According to HSE06 on r2SCAN geometries, an In atom (bonded to 6 O at 2.15 to 2.36 Å) in In-Ga-Zn oxide (amorphous, 2:2:1 metal atomic ratio) (defect-free, melt-quenched sample 7) (remark: such values missed their lab check, which had only other elements; a learned potential made the glass) has a quadrupole coupling C_Q of ¹¹⁵In of 106 MHz.
According to r2SCAN with semicore states, an In atom (bonded to 5 O at 2.08 to 2.21 Å) in In-Ga-Zn oxide (amorphous, 4:1:1 metal atomic ratio) (defect-free, melt-quenched sample 2) (remark: such values missed their lab check, which had only other elements; a learned potential made the glass; the sign means little, as η is near 1) has a quadrupole coupling C_Q of ¹¹⁵In of 208 MHz.
At the LAK on r2SCAN geometries level, an In atom (bonded to 6 O; 3.41 Å from the defect) at an O vacancy (charge +2; the missing O was bonded to 4 In; nearest metals In at 2.0 Å, In at 2.1 Å, In at 2.3 Å, In at 2.6 Å and In at 3.4 Å) in amorphous In-Zn-O with In:Zn = 2:1 (remark: such values missed their lab check, which had only other elements; a learned potential made the glass) shows a quadrupole coupling C_Q of ¹¹⁵In of 205 MHz.
At the r2SCAN with semicore states level, an In atom (bonded to 5 O at 2.08 to 2.37 Å) in amorphous In-Ga-Zn oxide (In:Ga:Zn = 2:1:3) (defect-free, quenched sample 2) (remark: such values missed their lab check, which had only other elements; a learned potential made the glass) shows a quadrupole coupling C_Q of ¹¹⁵In of -267 MHz.